Calculated properties

When Al2Pd3Sr (space group P6/mmm, no. 191) is calculated with DFT-r2SCAN, the real permittivity ε′ at 633 nm is -15 and the imaginary part of the relative permittivity at 633 nm is 12.
We ran DFT-r2SCAN on NbMoB (space group Cmcm) and found that its real permittivity ε′ at 633 nm is 6.3 and its imaginary part of the relative permittivity at 633 nm is 26.
We ran DFT-r2SCAN on ThGeS (space group I4/mmm, no. 139) and found that its real permittivity ε′ at 633 nm is 6.9 and its imaginary part of the relative permittivity at 633 nm is 8.7.
We ran DFT-r2SCAN on RhMo3V4 (space group Pmmm, no. 47) and found that its real permittivity ε′ at 633 nm is -8.6 and its imaginary part of the relative permittivity at 633 nm is 32.
When CaAl2 (space group P63/mmc) is calculated with DFT-r2SCAN, the real permittivity ε′ at 633 nm is -7.2 and the imaginary part of the relative permittivity at 633 nm is 33.
When Ag3La4 (space group I4/mmm, no. 139) is calculated with DFT-r2SCAN, the real permittivity ε′ at 633 nm is -6.6 and the imaginary part of the relative permittivity at 633 nm is 19.
We ran DFT-r2SCAN on SrPt2Ge (space group Pnma) and found that its real permittivity ε′ at 633 nm is 5.0 and its imaginary part of the relative permittivity at 633 nm is 16.
When Zr5Sc4 (space group I4/mmm, no. 139) is calculated with DFT-r2SCAN, the real permittivity ε′ at 633 nm is -6.0 and the imaginary part of the relative permittivity at 633 nm is 16.